Calculated properties

Q: What does hybrid DFT (HSE06) give for Au<sub>2</sub>Ga (Fm-3m, No. 225)?
A: The calculated band gap is 0.0 eV.